According to PBEsol, calcite-type SrCO3 (space group R-3c) (-3% uniaxial strain along [1-100]) has a conduction-band effective mass of 0.73 m_e.
At the r2SCAN+rVV10 level, Ga$_{2}$TeSe (space group #187) shows a conduction-band effective mass of 0.10 m_e.